Computed values

At the r²SCAN level, SmNiSb2 [P4/nmm] shows a main component V$_{zz}$ of the EFG tensor at Ni of 0.87 ×10²¹ V/m², a η$_{Q}$(Ni) of 0.00, a Ni quadrupolar coupling constant C$_{Q}$ (absolute value) of 3.40 MHz and a Ni NQR frequency ν$_{NQR}$ (highest line) of 1.70 MHz. According to r2SCAN+U, rhombohedral VCrSc$_{2}$O$_{6}$ [#146] has a Bader volume averaged over Sc sites of 8.5 Å^3, a Bader volume averaged over Cr sites of 7.8 Å^3, a Bader volume averaged over V sites of 7.9 Å^3 and a Bader volume averaged over O sites of 12.4 Å^3. According to r²SCAN, tetragonal InRh$_{2}$U$_{2}$ [#127] has a net spin moment of 0.00 μB/atom. At the r²SCAN level, tetragonal AuPd$_{2}$Ca$_{3}$ [#123] shows a small-sphere absorption in water over the 400–700 nm range of 39 μm²/μm³ and a small-sphere absorption in water over the 700–1350 nm range of 3.3 μm²/μm³. According to r²SCAN, tetragonal Mn$_{2}$YLaSi$_{2}$ [#99] has an ω$_{p}$ of 1.44 eV, a Fermi velocity v$_{F}$ (rms) of 1.68 ×10⁵ m/s, a resistivity–mean free path product (ρλ) of 47.6 ×10⁻¹⁶ Ω m², a smallest principal plasma frequency of 1.08 eV, a largest principal value of ω$_{p}$ of 1.59 eV and a ρλ along the most favorable axis of 41.2 ×10⁻¹⁶ Ω m². According to r²SCAN, TaCr3Ga2C2 [P3m1] has a real part of the relative permittivity at 633 nm of 10 and an ε$_{2}$ at 633 nm of 22. At the r2SCAN+U level, monoclinic VGaF$_{4}$ [#15] shows a shear modulus μ of 25.9 GPa, a Young's modulus of elasticity of 62.9 GPa, a Poisson's ratio of 0.21, a crystallographic density D$_{x}$ of 3.94 g/cc, a modulus of hydrostatic compression of 36.4 GPa and an elastic anisotropy (universal index) of 0.90. According to r²SCAN, tetragonal Al$_{2}$MoTi [#123] has a 450 nm reflectance of 49 %, a 550 nm reflectance of 58 %, a 633 nm reflectance of 59 % and a 650 nm reflectance of 59 %. According to r²SCAN, monoclinic Np$_{2}$U$_{3}$P$_{2}$ [#12] has a Np spin moment magnitude (with SOC) of 0.76 μ_B. According to r2SCAN+rVV10, orthorhombic Bi$_{5}$La [#65] has an interband ε$_{2}$ at 3 eV of 13 and an interband ε$_{2}$ at 5 eV of 5.9. According to r²SCAN, orthorhombic PtZrHf [#69] has a small-sphere absorption in water over the 400–700 nm range of 16 μm²/μm³ and a small-sphere absorption in water over the 700–1350 nm range of 4.6 μm²/μm³. According to r²SCAN, CaReO4 [Pbcn] has a theoretical smallest valence-to-conduction band separation at the same k-point of 0.45 eV and a theoretical band-gap energy (incl. SOC) of 0.34 eV. According to r²SCAN, K2GeSi3O9 [P63/m] has a first-neighbor distance r(Si–O) of 1.60 Å, a first-neighbor distance r(Ge–O) of 1.88 Å and a first-neighbor distance r(K–O) of 2.77 Å. According to HSE, triclinic KO$_{8}$ [#1] has a theoretical band-gap energy of 0.84 eV. According to r²SCAN, orthorhombic MgSc$_{3}$ [#71] has a real part of the relative permittivity at 633 nm of -7.1 and an ε$_{2}$ at 633 nm of 18. According to HSE, ThH2Se [Pmmn] has a theoretical band-gap energy of 2.06 eV. At the r²SCAN level, MnRu2Rh9 [P-1] shows an E$_{form}$ of -0.04 eV atom⁻¹. According to r²SCAN, ZrTi2Si [Cmcm] has a theoretical band-gap energy of 0.00 eV. According to r²SCAN, orthorhombic Co$_{7}$Hf$_{2}$ [#69] has a Hf spin moment magnitude (with SOC) of 0.27 μ_B and a net spin moment μ$_{S}$ from a spin-orbit calculation of 9.87 μB per formula unit. According to r2SCAN+rVV10, LiBaScCl6 [P-31c] has an effective mass of holes in the a–b plane of 10 mₑ and a m$_{h}$* along c of 7.5 mₑ. According to r2SCAN+rVV10, trigonal NpNaKBr$_{6}$ [#163] has a ΔE$_{hull}$ of 13 meV atom⁻¹, a crystal binding energy relative to isolated atoms of 3.53 eV atom⁻¹, a crystallographic density D$_{x}$ of 4.06 g/cc and a formation energy with SOC of -1.759 eV atom⁻¹. At the r2SCAN+rVV10 level, monoclinic InHg$_{2}$AgSe$_{4}$ [#8] shows a N(E$_{F}$) of 0.007 per eV per atom. At the HSE level, InSnSbS [R3m] shows a theoretical band-gap energy of 0.29 eV. At the r²SCAN level, tetragonal Ru$_{5}$Zr$_{4}$Ca [#123] shows an interband ε$_{2}$ at 3 eV of 20 and an interband ε$_{2}$ at 5 eV of 12.